{"compound": "Rh₅Pt₄", "space_group": "No. 139", "method": "SevenNet-l3i5 (machine-learned potential)", "volume [A^3/atom]": 15}
{"compound": "Hf2Sn2S5Se3", "space_group": "P3m1", "method": "rev-vdW-DF2", "volume [A^3/atom]": 24}
{"compound": "Co₅Fe", "space_group": "No. 65", "method": "r²SCAN+rVV10", "calculated E_gap [eV]": 0.0}
{"compound": "diniobium carbide", "space_group": "No. 164", "system": "-1% (112̄0) biaxial strain", "experimental value": "unstrained NbC0.5 (alloy, orthorhombic): band gap 0 eV (a metal, no gap)", "method": "HSEsol", "calculated E_gap [eV]": 0.0}
{"compound": "carbon tetrachloride", "space_group": "No. 121", "method": "HSE06+D3", "volume [A^3/atom]": 28}
{"compound": "AuRhO₂", "space_group": "No. 166", "system": "[11̄00], [0001] shear strain component = +5.4%", "method": "HSE06", "remark": "doubtful: two programs disagree under PBEsol", "calculated minimum direct band gap [eV]": 2.987, "median optical transition energy [eV]": 5.437}
{"compound": "Fe₃In₂B₂", "space_group": "No. 65", "system": "ferromagnetic", "method": "PBEsol", "net magnetization [μB/atom]": 0.6}
{"compound": "Tl₂PdF₃Br", "space_group": "No. 38", "method": "PBEsol", "remark": "doubtful", "orientationally averaged electronic relative permittivity ε_r,∞": 4.314, "directionally averaged long-wavelength refractive index": 2.077}
{"compound": "In2B2As3Sb", "space_group": "Fmm2", "system": "at 2 GPa", "method": "PBEsol", "remark": "doubtful: it relaxed to a cell whose proportions differ from the given one's by over 8%", "volume [A^3/atom]": 21}
{"compound": "In₂AsPS₆", "space_group": "No. 47", "method": "r2SCAN", "formation enthalpy [eV per atom]": -0.2}
{"compound": "Fe7Ni", "space_group": "Cmmm", "system": "+3.6% biaxial strain in the (001) plane, other dimensions held", "method": "PET-OMat-S (machine-learned potential)", "E_strain [meV atom⁻¹]": 30.24, "mean in-plane normal stress in the tension-positive convention [GPa]": 11.39}
{"compound": "SiBi₄Te₇", "space_group": "No. 164", "system": "-0.75% (0001) biaxial strain", "method": "r²SCAN+rVV10", "strain component in the direction normal to (0001) [%]": 0.818}